Calculated properties

OH-covered amorphous SiO2 (4.1 nm⁻²), etch step (*O)SiF3 + HF(g) + NH3(g) → *OH + NH3(g) + SiF4(g) (HF breaking the last Si-O back bond, with NH3 as the proton's relay; once the site has reacted with 1 HF), initial Si site coordination: 3 F at 1.56/1.57/1.57 Å + 1 O at 1.59 Å, A_cell = 1.45 nm² by HSE06-D3(BJ)//r2SCAN+rVV10 (remark: r2SCAN+rVV10 missed its lab check on barriers; a barrierless path may exist; a better way to the gas may need less; a higher saddle may lie on the way; one patch of a glass that a learned potential made; one site of one small amorphous model; the saddle covers only a later part of the step; the surface is metastable, as it has a lower form) -> overall barrier height with desorption, max(E_j − E_i) for state j after state i 1.65 eV
titanium nitride (Ti2N) (P42/mnm), sulfur interstitial migration, S on the N site with that atom kicked out in the ground state, along the fastest diffusion direction, [001], H2S and H2 at 1 bar each, assuming a dilute solution and no compound formation by PBEsol + harmonic transition-state theory on rescaled r2SCAN geometries and vibrations (remark: not checked against measurements; the lowest interstitial has a host atom off its site, which may take a high barrier to reach; in the undisturbed crystal it would dissolve less, bind to vacancies more strongly and perhaps move faster; one saddle of the network is mostly a move of host atoms, with an assumed prefactor; reaching this path from the most stable site may cost more; beyond the dilute limit, so only a formal value) -> log₁₀ of the permeability Φ (atoms m⁻¹ s⁻¹) at 100 °C 11.7
otherwise uncovered (110) surface of AlSb, reaction C2H5* + H* → C2H6(g) (recombinative desorption) at two bonded surface atoms (Al-C2H5 and Sb-H), lateral cell area of 1.61 nm² by r2SCAN+rVV10 -> transition-state interatomic distance of the C–H bond made in the reaction 1.65 angstrom, R(Al-C) in the transition-state geometry, bond broken 2.10 angstrom, R(Sb-H) in the transition-state geometry, bond broken 2.01 angstrom, lower-bound estimate of the transition structure's imaginary frequency 956 cm-1
reaction IrCp(CO)2* + O* → Ir(cyclo[CCHCHCHCH])(CO)2* + OH* on Ir(111) precovered with 7.4 O per nm², lateral cell area: 1.61 nm² by rev-vdW-DF2 (remark: this method missed its lab check on clean surfaces' barriers) -> activation barrier from reactants adsorbed at infinite separation 1.80 eV
hydroxylated MgO(111) (13.1 bridging OH/nm²) after OH → Br exchange at 13.1 sites per nm², A = 0.92 nm² per surface cell by HSE06//r2SCAN+rVV10 (remark: a rebuilt layer, which a real surface needn't reach) -> ΔE_vac vs. the unmodified surface (referenced to the potential deep in the slab) 3.93 eV
Al(iPrNC(CH3)NiPr)(C2H5) on Al-terminated NiAl(100), iPr-amd: N,N'-diisopropylacetamidinate by rev-vdW-DF2 (remark: this method missed its lab check) -> formation energy (reference phases: Al(s), CH4(g), NH3(g), H2(g)) 4.60 eV
pristine Ti(0001), F atom (in C5HF4O2; bonded to C; one of 4 alike) of reacted hexafluoroacetylacetone (enol) (split into C5HF4O2 (on Ti), 2 × F (on Ti) and H (on Ti)), at a coverage of 0.84/nm² by PBEsol ΔSCF on r2SCAN+rVV10 geometries (remark: its lab check passed, but had no case like this; other products may be lower) -> F 1s core-level binding energy (CLBE, Fermi-level reference, aligned to one measured peak) 687.92 eV
non-crystalline In-Ga oxide of metal composition In:Ga = 1:2, Ga atom (bonded to 4 O; to 5 O without the defect; 3.11 Å from the defect) at interstitial H (charge -1; as a hydroxyl; nearest metals Ga at 2.4 Å, In at 2.6 Å, Ga at 2.7 Å, Ga at 2.8 Å and Ga at 3.1 Å) by HSE06 on r2SCAN geometries (remark: such values missed their lab check; a learned potential made the glass; metals trap two of the electrons, and in HSE06 such forms are almost never as stable as charge +1; includes a lasting rearrangement of the glass) -> ⁷¹Ga quadrupole coupling constant (C_Q) 16.2 MHz
the reaction Sc(Me-amd)Cp2* → ScCp2* + Me-amd* on Al/Sc-terminated Al3Sc(111) precovered with 2.5 CH3CH(CH2)CH3 per nm², 2.03 nm² cell, Me-amd: N,N'-dimethylacetamidinate by rev-vdW-DF2 (remark: the barrier may be far too high, as the path may not begin at the reactant's lowest pose) -> Sc–N distance in the transition state, breaking bond 2.84 angstrom, transition-state imaginary-mode wavenumber with immobile slab atoms, sign dropped 106 cm-1, net charge on the adsorbate at the saddle point (Bader partitioning) -1.54 e, E_ZPE(TS) − E_ZPE(IS) -0.08 eV
4H-SiC, carbon vacancy complexed with a scandium-on-silicon substitution (V_C–Sc_Si), 4H polytype, charge 0, spin 1/2, on the hexagonal site of C and the quasi-cubic site of Si, about Cs symmetry, nucleus: C with 4 Si at 1.88 to 1.92 Å and 1 Sc at 2.91 Å, 1.88 Å from the atom with the most spin by r2SCAN on HSE06 geometries -> net unpaired spin inside the atomic Voronoi polyhedron 0.067 electrons
AlH(CH3)2Cl(ads) → AlH(CH3)Cl(ads) + CH3(ads) on Ni2Al3(10-11) with Al termination by rev-vdW-DF2 -> Al–C distance in the transition state, breaking bond 2.56 angstrom, transition-state imaginary-mode wavenumber with immobile slab atoms, sign dropped 84 cm-1, net charge on the adsorbate at the saddle point (Bader partitioning) -1.71 e, E_ZPE(TS) − E_ZPE(IS) -0.01 eV
wurtzite AlN (P63mc), interstitial nitrogen complexed with a scandium-on-aluminum substitution (N_i–Sc_Al), charge 0, spin 1/2, about Cs symmetry, nucleus: Al with 4 N at 1.87 to 1.90 Å, 4.57 Å from the atom with the most spin, mean of 2 alike by DD-PBE0 on HSE06 geometries (remark: rough, as it's sensitive to the k-mesh; the isotropic part lacks core polarization) -> ²⁷Al Fermi contact coupling A_iso 4.51 MHz, ²⁷Al dipolar hyperfine coupling b (A_∥ = a_iso + 2b) 0.35 MHz
addition of C6H6O to [WO3(OH)]⁻ in water to give [WO2(C6H5O)(OH)2]⁻, ligand, in any protonation state: phenolate by r2SCAN-D4/SMD//B3LYP-D4 with 12 explicit outer waters (remark: not checked against measurements, and ωB97M-V/SMD's mean absolute error on binding constants is 2.5 log units) -> log K_eq at 25 °C -2.5
gaseous Hf(EtCp), name: (ethylcyclopentadienyl)hafnium by G0W0@ωB97X-D3(BJ)//ωB97X-D3(BJ) (remark: not checked against measurements) -> binding energy of occupied level 13, counted from the highest, with levels of like energy grouped 16.9 eV, binding energy of occupied level 14, counted from the highest, with levels of like energy grouped 17.8 eV, binding energy of occupied level 15, counted from the highest, with levels of like energy grouped 18.2 eV, binding energy of occupied level 16, counted from the highest, with levels of like energy grouped 20.6 eV, binding energy of occupied level 17, counted from the highest, with levels of like energy grouped 22.6 eV, binding energy of occupied level 18, counted from the highest, with levels of like energy grouped 24.9 eV
HfS2 under HfSSe (S-Hf-Se from the bottom), AbC AcB-stacked bilayer, stacking written from the bottom layer up, anion sites capitalized, lattice mismatch fully accommodated by strain by DFT-LDA (remark: not checked against measurements) -> interlayer distance between facing atomic planes 2.897 angstrom, potential step (top vacuum minus bottom vacuum) 31.1 mV, interlayer C-mode frequency (rigid-layer approximation) 12.2 cm-1, layer-breathing mode (LBM) frequency for rigid layers 31.2 cm-1
the reaction SiI3OC(CH3)(CHC(CH3)(O))* → acac* + SiI3* on Ni/Si-terminated NiSi(010) (axes b < a < c), acac: acetylacetonate by rev-vdW-DF2 (remark: this method missed its lab check; a lower, chelated state may have been missed; it probably has a faster way to split; only an estimate, as no saddle converged) -> transition-state energy relative to the adsorbed reactant 0.14 eV
Si(111) capped by a monolayer of H, one on each topmost Si, etch step (*Si)SiF3 + F(g) → *Si• + SiF4(g) (F• breaking the last Si-Si back bond), A = 1.15 nm² per surface cell by HSE06-D3(BJ)//r2SCAN+rVV10 with a ωB97M-V cluster correction (remark: not checked against measurements) -> ΔE_rxn (separated reactants → separated products) -3.62 eV
perovskite BaTiO3 with 4 K for Ba and 4 Nb for Ti per 8 formula units, disorder modeled by one SQS, zero external stress, Cc space group, a ≤ b ≤ c in pseudocubic notation by PBEsol on r2SCAN+rVV10 geometries (remark: not checked against measurements) -> mean Born effective charge Z*_aa of Ti 6.37 e, mean Born charge of titanium in the b direction 6.25 e, ⟨Z*_cc⟩ of Ti 6.25 e, mean Born effective charge Z*_aa of Nb 8.17 e, mean Born charge of niobium in the b direction 8.17 e, ⟨Z*_cc⟩ of Nb 8.17 e
Ca/Ta co-doped orthorhombic Pbcn HfO2 with 3.12% Ca and 6.25% Ta on the cation sites, unstressed, disorder represented by a single Hf29Ta2CaO64 quasirandom cell by r2SCAN+rVV10 -> cell volume normalised by the number of cation sites 36.48 Å3
amorphous phase of InGaZnO4 (270 K/ps quench), O atom (bonded to 1 In, 1 Ga and 1 Zn; 2.79 Å from the defect) at an O vacancy with one H 3.6 Å away (charge -1; as H on metal; the missing O was bonded to 2 In and 1 Ga; the metals nearest to the vacant site are Zn at 1.5 Å, In at 1.9 Å, Zn at 2.1 Å, Zn at 2.6 Å and Ga at 3.0 Å) by DFT (r2SCAN) (remark: such values missed their lab check; a learned potential made the glass; metals trap two of the electrons, and in HSE06 such forms are almost never as stable as charge +1; includes a lasting rearrangement of the glass) -> ¹⁷O QCC (C_Q) 6.15 MHz, EFG asymmetry parameter η 0.36
hydroxyl-covered (0001) face of alpha-Al2O3 with 15.3 bridged OH groups/nm², those unreacted O-H bonds that were held in place (16 per cell) around the step O-H* + RuCp2 → O-Ru(C5H5)* + CpH, A_cell = 1.4 nm² by finite-field PBEsol (remark: not checked against measurements; each bond is taken as a local mode) -> total IR absorption intensity of these bonds' stretches in the step's initial state (E-field along the surface normal) 96 km/mol
non-crystalline Ga-Zn oxide of metal composition Ga:Zn = 1:2, Ga atom (bonded to 4 O; 3.98 Å from the defect) at an O vacancy holding one H (charge +1; as H on metal; the missing O was bonded to 1 Ga and 3 Zn; nearest metals Ga at 1.9 Å, Zn at 2.0 Å, Zn at 2.5 Å, Zn at 2.6 Å and Zn at 3.5 Å) by LAK on r2SCAN geometries (remark: such values missed their lab check; a learned potential made the glass) -> ⁷¹Ga quadrupole coupling constant (C_Q) 12.2 MHz
TaF5 adsorbed on Si-terminated TaSi2(10-12) precovered with 15.7 F per nm², lateral cell area: 1.53 nm² by rev-vdW-DF2 (remark: the surface itself rearranges; the layer rearranges into a lower form than its reference; an adsorbed state may be short-lived; it may split as it lands; the layer has a lower arrangement that the search missed; the search may have missed a lower arrangement of the layer; may include a further rebuilding of the surface) -> minimum bond length from adsorbed-species tantalum to surface silicon 2.86 angstrom, minimum bond length from adsorbed-species fluorine to surface silicon 1.76 angstrom, maximum Ta-F bond length within the adsorbate 2.22 angstrom
AuAl2 intermetallic (Fm-3m), niobium diffusion via vacancies, substituting for Al, as a complex with a vacant Al site by DFT (r2SCAN) -> Q_Bader(Nb), lowest-energy state 0.58 e, m_Nb, lowest-energy state 0 μ_B, ground-state relaxation volume 1.7 Å3, shortest Nb–Al interatomic distance in the most stable configuration 2.71 angstrom, shortest Nb–Au interatomic distance in the most stable configuration 2.99 angstrom